[GGA-PBEsol] orthorhombic NbV3O8 in C222, No. 21: calculated density = 4.581 g/cc, average nearest-neighbor distance = 1.922 Å, a = 5.357 Å, b = 9.438 Å, lattice parameter c = 5.358 Å, average distance d_avg from V to the 6 nearest atoms = 1.937 Å
[SevenNet-l3i5 (machine-learned potential)] cubic Sn4Ge3C in P-43m, No. 215: cell volume per atom = 26 Å3/atom